Simulation summary

| Formula | Symmetry | Theory | Result |
|---|---|---|---|
| hexagonal BaCdGe | No. 194 | r2SCAN meta-GGA | frequency of the lowest Γ-point optical mode 43 cm⁻¹; highest Γ-point phonon frequency without LO–TO splitting 174 cm⁻¹ |
| tetragonal F₄HgRb₂ | No. 139 | r²SCAN+rVV10 | frequency of the lowest Γ-point optical mode -17 cm⁻¹; highest phonon frequency at Γ with the non-analytical term correction 443 cm⁻¹ |